DFT results

We ran HSE06 on the (110) surface of B1 Ca3 Ir2 in C2/c (12.2 Å thick layer) (remark: doubtful: it includes the strain energy of another functional's geometry) and found that its surface energy per unit area is 0.9 J/m².
We ran r2SCAN on the (110) surface of Ag5 Cu4 in I4/mmm (8.0 Å thick layer) and found that its surface energy per unit area is 1.2 J/m².